Simulation summary

| compound | system | functional | remark | result |
|---|---|---|---|---|
| Ge (Fd-3m) doped with 1.56 at.% substitutional Se (6.8×10²⁰ cm⁻³) | periodic neutral impurities, r2SCAN lattice of the undoped host | r2SCAN | - | direction-averaged linear strain of the lattice at zero stress 0.288 %; dopant-induced linear strain normalized to dopant density 4.22 Å^3 |
| InAlP$_2$:Be (P-4m2, [Be] = 6.8×10²⁰ cm⁻³, 6.25% of In sites) | ordered-alloy model, periodic arrangement of neutral dopant atoms, cell size and shape as in the undoped r2SCAN bulk | r2SCAN | not checked against measurements | direction-averaged linear strain of the lattice at zero stress -0.490 %; strain along the c axis if the cell were allowed to relax -0.307 %; stress-free strain perpendicular to c -0.581 %; dopant-induced linear strain normalized to dopant density -7.20 Å^3; computed strain-only band gap change ΔE$_g$ on doping -0.035 eV |